orthorhombic SrBi$_2$Ta$_2$O$_9$ [Cmc2$_1$, orthorhombic], Zn dopant on a Bi site by r2SCAN with HSE06 band edges (remark: the carriers may be the host's own; a charge may not be stable; the host's gap is unsure; the carriers probably lie mostly on the host's atoms; this method missed its lab check) -> charge-state transition level (+2/+3) referenced to the VBM 0.61 eV, charge-state transition level (+2/+3) under the CBM 3.16 eV
clean Mo(110), band of the rock of CH3 bonded to Si (mixed with the rock of CH3 bonded to Mo and Si; the lower in wavenumber of 2 such; one mode per cell) at the reacting site before the step F* + SiMe3* → SiMe3F (earlier: SiMe3F dissociates at its bond to F), 1.1 nm² cell by GGA-PBEsol (remark: such values missed their lab check in r2SCAN+rVV10) -> harmonic vibrational wavenumber ν̃ 696 cm^-1
W(NtBu)2(NMe2)2 adsorbed on bare Ti(0001), coverage 0.64 per nm², intact by r2SCAN+rVV10 (remark: partly dissociated, with a bond stretched by over 18%; the slab's magnetism is unchecked; the slab's magnetism is probably much exaggerated; at best metastable, as a reacted form is lower in r2SCAN+rVV10) -> ΔWF on adsorption -1.32 eV, unsigned net spin moment of the adsorbate by Hirshfeld population analysis 1.08 μ_B
Si$_2$H$_6$* + F* → SiH$_3$SiH$_2$* + HF* step on Si-terminated TaSi$_2$(10-12) bearing a F precoverage of 15.7 atoms per nm², 1.53 nm² cell by rev-vdW-DF2 (remark: not checked against measurements; the surface itself rearranges; the layer rearranges into a lower form than its reference; it may split as it lands; the layer rearranges into a higher form than its reference, and a lower one may exist; an adsorbed state may be short-lived; the layer has a lower arrangement that the search missed; the search may have missed a lower arrangement of the layer; may include a further rebuilding of the surface) -> ΔE$_{rxn}$ (species adsorbed separately) 1.37 eV
gallium zinc oxide (amorphous, 5 Ga per 1 Zn), O atom (bonded to 2 Ga and 2 Zn; 3.74 Å from the defect) at an O vacancy holding two H (charge 0; as two H on metals; the missing O was bonded to 3 Ga; nearest metals Ga at 1.8 Å, Ga at 2.1 Å, Ga at 2.2 Å, Ga at 3.1 Å and Zn at 3.4 Å) by r²SCAN (remark: not checked against measurements; a learned potential made the glass; with the core hole its sign may differ) -> O 1s binding energy shift without final-state effects, relative to the O average in the defect-free film 0.47 eV, initial-state oxygen 1s core-electron binding energy minus that of the same atom without the defect 0.07 eV
pyridine adsorbed on α-cristobalite SiO2(101) with 4.9 NH2 per nm², coverage 0.61 per nm², intact by r2SCAN+rVV10 (remark: the surface is metastable, as it has a lower form) -> shortest H-bond distance r(H···N), surface-donated 2.13 Å
indium gallium oxide (amorphous, 1 In per 1 Ga), O atom (bonded to 3 Ga; 2.24 Å from the defect) at interstitial H (charge -1; as a hydroxyl; nearest metals Ga at 2.3 Å, Ga at 2.6 Å, In at 2.6 Å, In at 2.9 Å and Ga at 3.1 Å) by HSE06 on r2SCAN geometries (remark: such values missed their lab check; a learned potential made the glass; metals trap two of the electrons, and in HSE06 such forms are almost never as stable as charge +1; includes a lasting rearrangement of the glass) -> oxygen-17 quadrupolar coupling C_Q 6.46 MHz
reduced-density amorphous InGaZnO$_4$ (ρ = 4.75 g cm⁻³), O atom (bonded to 1 Ga and 2 Zn; 3.59 Å from the defect) at an O vacancy (charge 0; the missing O was bonded to 2 In and 1 Ga; nearest metals In at 1.5 Å, Ga at 1.7 Å, Zn at 2.5 Å, In at 2.7 Å and Ga at 3.0 Å) by HSE06 on r2SCAN geometries (remark: such values missed their lab check; a learned potential made the glass; includes a lasting rearrangement of the glass; the sign means little, as η is near 1) -> oxygen-17 quadrupolar coupling C_Q 4.93 MHz
gallium zinc oxide (amorphous, 1 Ga per 2 Zn), Ga atom (bonded to 4 O; 4.00 Å from the defect) at interstitial H (charge -1; as a hydroxyl; nearest metals Ga at 2.4 Å, Zn at 2.5 Å, Zn at 2.5 Å, Zn at 2.7 Å and Zn at 2.7 Å) by r²SCAN (remark: such values missed their lab check; a learned potential made the glass; metals trap two of the electrons, and in HSE06 such forms are almost never as stable as charge +1; includes a lasting rearrangement of the glass) -> ⁷¹Ga quadrupolar coupling constant C_Q -20.7 MHz, electric field gradient asymmetry parameter 0.55
Hf(NMe2)4 adsorbed on GaN(0001), with H on three in four of the top Ga atoms, coverage 0.95 per nm², intact by ωB97M-V//r2SCAN+rVV10 (remark: not checked against measurements; the slab has an unscreened polarization field; a bond of the surface opens) -> ΔE$_{ads}$ (negative means binding) -3.08 eV
amorphous In-Ga-Zn-O (In:Ga:Zn = 5:1:6), O atom (bonded to 2 In and 2 Zn at 1.99 to 2.47 Å), defect-free, quenched sample 6 by r²SCAN (remark: such values missed their lab check; a learned potential made the glass) -> oxygen-17 quadrupolar coupling C_Q 3.15 MHz, electric field gradient asymmetry parameter 0.74
wurtzite AlN [P63mc], Ca on Al's site next to Zr on Al's site, charge +1, spin 1/2, about C1 symmetry, nucleus: N with 3 Al at 1.90 to 1.94 Å and 1 Ca at 2.19 Å, with the most spin by HSE -> ¹⁴N isotropic hyperfine coupling constant 24.7 MHz, ¹⁴N dipolar HFCC A$_{dip}$ (A∥ = A$_{iso}$ + 2A_dip) 35.7 MHz, ¹⁴N nuclear quadrupole coupling constant 4.99 MHz, asymmetry parameter η 0.02, Voronoi atomic spin population ρ 0.748 electrons, s-orbital spin population in the atom's PAW sphere 0.018 electrons
reaction Ti(N(CH3)2)2Cl2* + SiCl3* → Ti(N(CH3)2)2Cl* + SiCl4* on Si-terminated C49-TiSi2(021) (axes a < c < b) by optB88-vdW//rev-vdW-DF2 (remark: the same calculation in rev-vdW-DF2 missed its lab check; further bonds break past the saddle) -> reaction barrier referenced to the separately adsorbed reactants 1.18 eV
beryllium-doped HfO$_2$, antipolar orthorhombic phase (Pbca), 3.12% of cation sites doped, 1.56% of oxygen sites vacant as compensation, clamped to the polar phase's (001) plane at 0% biaxial strain, in its own lowest orientation, one quasi-random Hf31BeO63 cell by r2SCAN+rVV10 -> effective number of nearest neighbors of Be 3.0, d$_{mean}$(Be), bond length 1.576 Å, effective number of nearest neighbors of Hf 6.7, d$_{mean}$(Hf), bond length 2.130 Å, effective number of nearest neighbors of O 3.3, d$_{mean}$(O), bond length 2.104 Å
single N atom inserted into amorphous Ta$_{50}$Si$_{20}$N$_{30}$, in one cell, at the most stable site, with nearby atoms Ta 2.08, Ta 2.09, Ta 2.12, Ta 2.14, Ta 2.15 Å away, without zero-point energy by r²SCAN (remark: not checked against measurements; a learned potential made the glass) -> dissolution energy per atom from gaseous N$_2$ at the most stable site -1.55 eV
Mo3Si [Pm-3n], Pt migration by the interstitial mechanism by PBEsol on r2SCAN geometries (remark: not checked against measurements; a lower, disordered structure isn't counted) -> migration barrier in all three dimensions 1.45 eV, transition-state solution energy of Pt, highest saddle, vs. elemental bulk Pt 7.20 eV